ScNb4Fe5 (P4/mmm) (-1.2% uniaxial strain along [100]) was studied in PBEsol, where its c-axis lattice parameter equals 15.31 Å, its theoretical density equals 8.308 g/cm^3, its mean nearest-neighbour (NN) spacing equals 2.603 Å, its minimum distance from Nb to its nearest neighbors equals 2.554 Å, its longest center-to-vertex distance in the Nb coordination polyhedron equals 2.623 Å and its mean lateral strain ε_lat equals 0.404 %.